With r²SCAN, we obtain for U2Rh2In (space group P4/mbm) an average QTAIM atomic volume of U of 20.6 Å³, an average QTAIM atomic volume of Rh of 20.7 Å³ and an average QTAIM atomic volume of In of 22.7 Å³.
Calculations on Cu3AsSe4 (space group I-42m) with r²SCAN yield an average QTAIM atomic volume of Cu of 14.9 Å³, an average QTAIM atomic volume of As of 19.9 Å³ and an average QTAIM atomic volume of Se of 26.7 Å³.
Calculations on Ti3Co2In3 (space group P-62m) with r²SCAN yield an average QTAIM atomic volume of Ti of 11.2 Å³, an average QTAIM atomic volume of Co of 17.4 Å³ and an average QTAIM atomic volume of In of 21.6 Å³.
With r²SCAN, we obtain for La2Ta2O7F2 (space group C2/m) an average QTAIM atomic volume of La of 17.8 Å³, an average QTAIM atomic volume of Ta of 9.2 Å³, an average QTAIM atomic volume of O of 14.4 Å³ and an average QTAIM atomic volume of F of 15.5 Å³.
With r²SCAN, we obtain for MgAg2Au (space group I-4m2) an average QTAIM atomic volume of Mg of 5.9 Å³, an average QTAIM atomic volume of Ag of 19.5 Å³ and an average QTAIM atomic volume of Au of 24.5 Å³.
With r²SCAN, we obtain for AuAsF6 (space group C2/c) an average QTAIM atomic volume of Au of 27.5 Å³, an average QTAIM atomic volume of As of 5.1 Å³ and an average QTAIM atomic volume of F of 14.1 Å³.
Calculations on CsPaIrO6 (space group Imma) with r²SCAN yield an average QTAIM atomic volume of Cs of 39.2 Å³, an average QTAIM atomic volume of Pa of 15.8 Å³, an average QTAIM atomic volume of Ir of 10.5 Å³ and an average QTAIM atomic volume of O of 15.3 Å³.
With r²SCAN+rVV10, we obtain for La3IrBr3 (space group I4132) an average QTAIM atomic volume of La of 23.7 Å³, an average QTAIM atomic volume of Ir of 35.1 Å³ and an average QTAIM atomic volume of Br of 38.3 Å³.
With r²SCAN+rVV10, we obtain for ordered Rb0.5Na0.5AlBr4 (space group R-3) an average QTAIM atomic volume of Rb of 30.8 Å³, an average QTAIM atomic volume of Na of 9.8 Å³, an average QTAIM atomic volume of Al of 5.3 Å³ and an average QTAIM atomic volume of Br of 40.8 Å³.
Calculations on BaGdAuTe3 (space group Cmcm) with r²SCAN+rVV10 yield an average QTAIM atomic volume of Ba of 28.0 Å³, an average QTAIM atomic volume of Gd of 18.5 Å³, an average QTAIM atomic volume of Au of 26.0 Å³ and an average QTAIM atomic volume of Te of 39.6 Å³.
With r²SCAN+rVV10, we obtain for InGeF3 (space group P21/m) an average QTAIM atomic volume of In of 27.3 Å³, an average QTAIM atomic volume of Ge of 19.7 Å³ and an average QTAIM atomic volume of F of 14.5 Å³.
With r²SCAN, we obtain for Li2Mg3Cl8 (space group C2/m) an average QTAIM atomic volume of Li of 3.9 Å³, an average QTAIM atomic volume of Mg of 5.5 Å³ and an average QTAIM atomic volume of Cl of 31.4 Å³.